Calculations on the (102) surface of LaNiAsO (P4/nmm) with DFT-r2SCAN yield an adsorption energy of whole H2 in r2SCAN of -0.10 eV.

Calculations on a Mg3HfTa6O20(100) slab (Cmmm) with DFT-r2SCAN yield an adsorption energy of whole H2 in r2SCAN of -0.23 eV.